{"compound": "Ag2NiCu2Al5", "space_group": "Cm", "method": "DFT-HSE06", "density of states within about 0.2 eV of the Fermi level [states/eV per atom]": 0.191}
{"compound": "BaRh2Sn", "space_group": "Pmmn", "method": "OFR2", "density of states within about 0.2 eV of the Fermi level [states/eV per atom]": 0.746}
{"compound": "GeSe", "space_group": "P63/mmc", "method": "rMS-RPBEl", "density of states within about 0.2 eV of the Fermi level [states/eV per atom]": 0.142}
{"compound": "Ca2MgCu4Ga3", "space_group": "P-4m2", "method": "DFT-r2SCAN", "density of states within about 0.2 eV of the Fermi level [states/eV per atom]": 0.432}
{"compound": "Cu4In3Sn3", "space_group": "P3m1", "method": "DFT-r2SCAN", "remark": "doubtful", "density of states within about 0.2 eV of the Fermi level [states/eV per atom]": 0.293}
{"compound": "Sc2Au2Cd3", "space_group": "R-3m", "system": "-3.6% biaxial strain in the (0001) plane", "method": "DFT-PBEsol", "density of states within about 0.2 eV of the Fermi level [states/eV per atom]": 0.472, "energy relative to the unstrained cell [meV/atom]": 34.42, "mean in-plane stress, positive in tension [GPa]": -7.520}
{"compound": "HfSnPtTe6", "space_group": "P3m1", "system": "at 4.5 gigapascals", "method": "TM", "density of states within about 0.2 eV of the Fermi level [states/eV per atom]": 0.386}
{"compound": "In2SnSTe2", "space_group": "P3m1", "system": "using the In2GeSTe2 cell parameters", "method": "DFT-HSE06", "density of states within about 0.2 eV of the Fermi level [states/eV per atom]": 0.248}